| Formula | Case | Theory | Remark | Energy of the heaped or upright form less the flat-lying form [eV] |
|---|---|---|---|---|
| 5-atom In cluster on H-passivated Si(111) with one H per surface Si atom | before reaction with the surface | r²SCAN+rVV10 | this method missed its lab check; a larger cell may hold a lower, longer shape; rests on an intact structure that is metastable against reacting with the surface; the flat form may be barely stable, or a saddle | -0.22 |
| Ag_2 on θ-TaN(0001) terminated by 1 ML NH at the next N sites | before reaction with the surface | PBEsol | the same calculation in r2SCAN+rVV10 missed its lab check; an idealized termination | -0.30 |
| Mg3/Cu(111) | before reaction with the surface | r²SCAN+rVV10 | this method missed its lab check; the program warned about an electronic state | 3.08 |
| supported Ag_6 cluster on hydroxylated α-Al2O3(0001) at a bridging-OH density of 15.3 nm⁻² | before reaction with the surface | PBEsol | the same calculation in r2SCAN+rVV10 missed its lab check; the flat form isn't level | 0.04 |
| a 6-atom Ti cluster on α-cristobalite SiO2(101) with 4.9 F per nm² | unreacted with the surface | HSE06+D3(BJ)//r²SCAN+rVV10 | the same calculation in r2SCAN+rVV10 missed its lab check; may include a change of the surface itself; an atom lies within the surface; rests on an intact structure that is metastable against reacting with the surface; the program warned about an electronic state; the flat form isn't level | -1.56 |
| 2-atom tantalum cluster supported on monolayer HfS2 in the 1T phase | before reaction with the surface | r²SCAN+rVV10 | this method missed its lab check; rests on an intact structure that is metastable against reacting with the surface | 1.37 |
| 4-atom Pt cluster on TiN(111) capped by 1 ML NH occupying the N sites of the following layer | before reaction with the surface | RPBE | the same calculation in r2SCAN+rVV10 missed its lab check; rests on an intact structure that is metastable against reacting with the surface; an idealized termination | 0.19 |
| Ru5/Ir(111) | before reaction with the surface | r²SCAN+rVV10 | this method missed its lab check | 0.74 |
| adsorbed molybdenum cluster of 4 atoms on single-layer MoS2 | before reaction with the surface | HSE06+D3(BJ)//r²SCAN+rVV10 | the same calculation in r2SCAN+rVV10 missed its lab check; rests on an intact structure that is metastable against reacting with the surface; the flat form isn't level | -0.16 |
| Zn_3 cluster on the clean m-HfO2(-111) surface | before reaction with the surface | rev-vdW-DF2 | the same calculation in r2SCAN+rVV10 missed its lab check | 0.24 |
| a 5-atom W cluster on Ag(111) | unreacted with the surface | r²SCAN+rVV10 | this method missed its lab check; rests on an intact structure that is metastable against reacting with the surface | -1.58 |